First-principles data

With r2SCAN molecular dynamics, we obtain for the recoil ejection of GeBr2 from the surface of p(2×2)-reconstructed Ge(100) slab (initially adsorbate-free, tilted dimers) with Br added at a surface density of 12.5 nm⁻² (kick along the outward normal to the group GeBr2 as a whole, which has 2 Ge-Ge bonds to the surface and whose Ge lies 1.57 Å below the highest atom, 1.28 nm² cell at 0 K, one trajectory after a recoil of 3.29 eV) a mag. moment on the GeBr2 (atomic spheres, 33.32 fs) of 0.00 μ_B, a mag. moment on the GeBr2 (atomic spheres, 68.79 fs) of 0.00 μ_B, a mag. moment on the GeBr2 (atomic spheres, 116.79 fs) of 0.00 μ_B, a mag. moment on the GeBr2 (atomic spheres, 176.79 fs) of 0.19 μ_B, a mag. moment on the GeBr2 (atomic spheres, 248.79 fs) of 0.09 μ_B and a mag. moment on the GeBr2 (atomic spheres, 326.79 fs) of 0.04 μ_B.